As measured, ZnSe0.5Te0.5 (alloy, F-43m) has a band gap of 2.12 eV. At the PBEsol level, ordered ZnSe0.5Te0.5 [Pmc21, orthorhombic] shows a computed band gap of 1.04 eV.
According to r2SCAN, PdRb2F2I2 [Pmm2, orthorhombic] has a volume of 31.4 Å³/atom.
At the PBEsol level, tetragonal lanthanum vanadate [I41/amd, tetragonal] shows an energy of formation of -3.11 eV/atom.
According to r2SCAN, InGaY2N4 [R3m] has a mean electron mass of 0.16 m_e.
According to QSGW, CaBiAsO6 [P312] has a computed band gap of 4.63 eV.
According to r2SCAN, ordered In0.5Ga0.5P [P-4m2, tetragonal] ((3,3) superlattice) has a mean lattice thermal conductivity at 300 K of 30.89 W/(m K), a lattice thermal conductivity across the c axis at 300 K of 34.49 W/(m K), a lattice thermal conductivity along the c axis at 300 K of 23.67 W/(m K) and a mean lattice thermal conductivity at 300 K with a single isotope of each element of 31.66 W/(m K).
According to r2SCAN, perovskite potassium tantalum oxide (+2.4% shear deformation between [001] and [110]) (remark: doubtful: two programs disagree under PBEsol) has a lowest optical phonon at the zone centre (negative if imaginary) of -43.84 cm⁻¹.
At the PBEsol level, BiInLi2Te4 [P2/m, monoclinic] shows a shear modulus (Hill average) of 20.75 GPa, a Young's modulus (Hill average) of 51.77 GPa, a Poisson's ratio (Hill average) of 0.248, a longitudinal speed of sound in a polycrystal of 3.099 km/s, a transverse speed of sound in a polycrystal of 1.794 km/s and an elastic Debye temperature of 196.9 K.